First-principles data

With DFT-PBEsol, we obtain for a (1 1 1)-oriented surface of In6RhFe in Pmn21 a surface energy of 1.0 J/m^2.

With DFT-r2SCAN, we obtain for a (0 1 0)-oriented surface of K5RbSi6B18 in Cm a valence band maximum below the vacuum level of 3.5 eV.

Calculations on RhF2 in P21/c with DFT-r2SCAN yield a shear modulus of 24 GPa and a Young modulus of 65 GPa.

Calculations on CaTa2Ni4 in I4/mmm with DFT-r2SCAN yield a ΔE_f of 0.0 eV per atom.

Calculations on VSbO4Se in P1 with r2SCAN+U+rVV10 yield a ΔE_f of -1.7 eV per atom.

With r2SCAN+rVV10, we obtain for TaNF2 in Pnma a mass per unit volume of 7.55 g cm⁻³, an E_hull (compound itself excluded from the hull) of 88 meV per atom and an E_coh of 6.26 eV per atom.

Calculations on NiMg2P2 in P-3m1 with r2SCAN+rVV10 yield a mass per unit volume of 3.36 g cm⁻³, an E_hull (compound itself excluded from the hull) of 132 meV per atom, an E_coh of 3.71 eV per atom and a DOS(E_F) of 0.24 per eV per atom.

With r2SCAN+U, we obtain for RuFeMn2O6 in R3 a maximum magnetic moment on an individual atom of 3.93 μB and a net magnetization of 0.22 T.